DFT results

Formula & Symmetry & Case & Functional & Strain perpendicular to the (0001) plane [%] \\
\hline
YAlO3 & P3m1 & -3% biaxial strain in the (0001) plane & r2SCAN & 4.069 \\
SrIrGe2 & R-3m & +2.25% biaxial strain in the (0001) plane & PBEsol & -2.032 \\
CaHOF & R3m & -0.8% biaxial strain in the (0001) plane & r2SCAN & 0.503 \\
Zr3SSe5 & No. 156 & -1% biaxial strain in the (0001) plane & r²SCAN+D3(BJ) & 0.434 \\
K2CuIrH6 & No. 164 & +0.5% biaxial strain in the (0001) plane & HSE06 & 0.002 \\
SiSTe & No. 166 & +1.5% biaxial strain in the (0001) plane & r²SCAN+D3(BJ) & -0.582 \\
ScGa2AlN4 & No. 156 & -4.5% biaxial strain in the (0001) plane & r2SCAN & 2.841 \\
LaCuO2 & No. 194 & +0.5% biaxial strain in the (0001) plane & r2SCAN & -0.377 \\
Cs2SnHgBr6 & R-3 & +1.2% biaxial strain in the (0001) plane & HSE06 & -1.438 \\
GaAlBP3 & No. 156 & -0.75% biaxial strain in the (0001) plane & r2SCAN & 0.294 \\
SrBiAsO6 & No. 149 & +1.2% biaxial strain in the (0001) plane & HSE06 & -1.027 \\
Mg2CdHg4S7 & No. 160 & +1.5% biaxial strain in the (0001) plane & HSE06 & -1.243 \\